DFT results

bare (10-10) facet of hexagonal wurtzite ZnO, F atom (in F5W; bonded to W; F-W 1.87 Å) of the adsorbed product of the step WF6 → WF5* + F*, coverage = 0.75/nm2
functional: HSE06 ΔSCF on r²SCAN+rVV10 geometries
remark: not checked against measurements; the product may have lower forms; less sure, as electrons probably drifted into a level that the hole pulls down
E_B(F 1s) − E_B(F 1s, F bonded to W in WF6 gas): -3.00 eV

BP [F-43m], scandium on a boron site at a coherent twin boundary (CTB) on (111), rotational twin, defect charge q = 0
functional: PBEsol on rescaled r²SCAN geometries (VASP)
remark: not checked against measurements; a lower structure may be missing
segregation energy at the site closest to the fault plane (negative = bound): 0.108 eV
segregation energy at the lowest-energy site near the fault (negative = bound): -0.109 eV

β-Si3N4 [P63/m], Hg on Si's site, charge -3, spin 1/2, about Cs symmetry
functional: r²SCAN on HSE06 geometries
remark: this charge is never the stable one
total spin population on the Hg atoms: 0.45 electrons
total spin population on the N atoms: 0.52 electrons
total spin population on the Si atoms: 0.04 electrons

hydroxylated bixbyite In2O3(111), with 3.4 bridging OH per nm², F atom (in F5Mo; bonded to Mo, and to In of the surface) of reacted MoF6 (split into F5MoO (with O from the slab, on In) and F (on In)), coverage 0.56 per nm²
functional: HSE06 ΔSCF on r²SCAN+rVV10 geometries
remark: its lab check passed, but had no case like this; other products may be lower
binding energy E_b of the fluorine 1s level with respect to the vacuum level of the surface without adsorbates (calibrated to one measured line): 689.24 eV

the gas-phase dissociative ionization e⁻ + AsMe2(OSiMe3) → AsMe2 + OSiMe3⁺ (rearranged) + 2 e⁻
functional: ωB97M-V//ωB97X-D3(BJ)
remark: not checked against measurements
thermochemical onset at 0 K: 9.68 eV

amorphous multicomponent oxide with In, Ga and Zn cations in a mole ratio of 3:1:1, O atom (bonded to 2 In, 1 Ga and 1 Zn at 1.85 to 2.64 Å), melt-quench model no. 7, without defects
functional: r²SCAN with semicore states
remark: such values missed their lab check; a learned potential made the glass
NQCC C_Q for ¹⁷O: 3.75 MHz

•Si≡O3 defect near the interface of SiO2 on Si-strained Si0.75Ge0.25(001), 3.6 Å into the amorphous SiO2 from interface 2, total charge 0, reaction: Si-H + NH3 → Si-NH2 + H2
functional: DFT-r2SCAN
remark: one path at one site in one model; the reactants have a lower arrangement; not checked against measurements
forward reaction barrier: 1.39 eV

initially bare NbN(100) with 1.3 N per 100 Å² replaced by O, simulation cell with a 0.78 nm² cross-section parallel to the surface
functional: r²SCAN+rVV10
remark: a rebuilt layer, which a real surface needn't reach
electron work function: 3.90 eV
work function change relative to the unmodified surface: 0.72 eV

amorphous multicomponent oxide with In, Ga and Zn cations in a mole ratio of 1:2:1, O atom (bonded to 1 In, 1 Ga and 1 Zn; 3.12 Å from the defect) at an O vacancy holding one H (charge -1; as H on metal; the missing O was bonded to 2 In and 1 Ga; nearest metals Zn at 1.6 Å, Ga at 1.7 Å, In at 2.3 Å, In at 2.5 Å and In at 3.7 Å)
functional: LAK on r²SCAN geometries
remark: such values missed their lab check; a learned potential made the glass; metals trap two of the electrons, and in HSE06 such forms are almost never as stable as charge +1
NQCC C_Q for ¹⁷O: 5.13 MHz

amorphous In-Ga oxide (In:Ga = 3:1), In atom (bonded to 6 O; 2.91 Å from the defect) at interstitial H (charge -1; as a hydroxyl; nearest metals Ga at 2.3 Å, In at 2.7 Å, In at 2.8 Å, In at 2.9 Å and In at 3.1 Å)
functional: HSE06 on r²SCAN geometries
remark: such values missed their lab check, which had only other elements; a learned potential made the glass; metals trap two of the electrons, and in HSE06 such forms are almost never as stable as charge +1; includes a lasting rearrangement of the glass
¹¹⁵In NMR quadrupolar coupling parameter C_Q: 185 MHz

Al(CH2CHCH2)Cl2 adsorbed on Al-terminated Ni2Al3(10-11)
functional: detailed balance with unit sticking on rev-vdW-DF2
remark: this method missed its lab check on binding energies
log10 k_des (s⁻¹) at 200 °C: -10.2
log10 k_des (s⁻¹) at 300 °C: -5.0
log10 k_des (s⁻¹) at 400 °C: -1.5

RuO2 [P4_2/mnm], helium trapped by the ruthenium vacancy
functional: PBEsol on rescaled r²SCAN geometries
remark: not checked against measurements; run without spin, though r2SCAN would give the crystal moments
log10 of the vacancy-to-host-atom ratio at which half of the helium is trapped at 100 °C: -20.9
log10 of the vacancy-to-host-atom ratio at which half of the helium is trapped at 400 °C: -11.8
log10 of the vacancy-to-host-atom ratio at which half of the helium is trapped at 800 °C: -7.6